Calculated properties

Ba$_{2}$Mn$_{3}$As$_{2}$O$_{2}$ (I$\bar{4}$m2), germanium incorporated on the arsenic sublattice, 1 in 8 | DFT (PBEsol) | N(E) within ~0.4 eV of E$_{F}$: 0.363 states/eV per atom | total magnetization of the cell: 17.8 Bohr magnetons | maximum local spin moment: 3.484 Bohr magnetons
PtInGa (F$\bar{4}$3m), (110) facet, 6.6 Å film | PET-OMat-S (machine-learned potential) | γ$_{surf}$: 0.70 J/m2
YOCl (yttrium oxide chloride) (P4/nmm), sulfur incorporated on the chlorine sublattice, under -1.5% of biaxial strain in the (001) plane, 1 in 8 | DFT (PBEsol) | substitution energy: 2.87 eV
Sc7AlN8 (C2/m), neutral N vacancy (site 2 of 4), 32-atom cell | DFT (PBEsol) | mean outward relaxation of the nearest neighbours around the defect: 0.076 Å | maximum displacement of a host atom from its unrelaxed position: 0.124 Å
L10 NiCu, (101) facet, 12.0 Å film | DFT (PBEsol) (remark: doubtful) | N(E) within ~0.2 eV of E$_{F}$: 1.231 states/eV per atom
W$_{2}$Mo$_{2}$S$_{7}$Te (P1), phosphorus incorporated on the sulfur sublattice (site 7 of 7), 1 in 14 | rVV10 | unit-cell parameter a: 3.266 Å | lattice parameter b: 5.641 Å | c: 13.17 Å | average nearest-neighbor distance at the 3-coordinate dopant site: 2.452 Å | per-atom volume change ΔV/V$_{0}$: -0.196 %
In$_{4}$Ga$_{3}$P$_{6}$As (Cm), carbon incorporated on the phosphorus sublattice (site 5 of 6), 1 in 12 | r2SCAN meta-GGA | substitution energy: 3.33 eV
V$_{3}$B$_{4}$ (Immm), (100) facet, 4.4 Å film | r2SCAN meta-GGA | theoretical energy band gap: 0.00 eV
ZrSSe (Cm), two-dimensional (2D) nanosheet, 2 layers | r2SCANh (remark: doubtful) | electron affinity: 5.14 eV
KMgBi, slab cut parallel to the (100) plane, about 7 Å thick (on the ordered crystal's own axes), with Tl for the outermost K | DFT (PBEsol) | electron affinity: 4.22 eV
MgScGaO$_{4}$ (R3m), (11$\bar{2}$0) facet, 6.6 Å film | r2SCAN meta-GGA | theoretical E$_{g}$ (direct): 3.787 eV
In$_{4}$P$_{2}$AsSb (R3m) | r2SCAN meta-GGA | unit-cell parameter a: 4.323 Å | c: 42.52 Å
Si$_{7}$Ge (Cm), indium incorporated on the germanium sublattice, 1 in 4 | PET-OMat-S (machine-learned potential) | substitution energy: 1.29 eV
AlInO$_{3}$ (R3c), (11$\bar{2}$0) facet, 10.4 Å film | DFT-LDA | theoretical energy band gap: 1.60 eV
ZnInAlO$_{4}$ (R3m), (11$\bar{2}$0) facet, 6.6 Å film | WC | ionization potential: 6.21 eV
3C-aluminium nitride, (110) facet, 4.6 Å film | PET-OMat-S (machine-learned potential) | γ$_{surf}$: 2.35 J/m2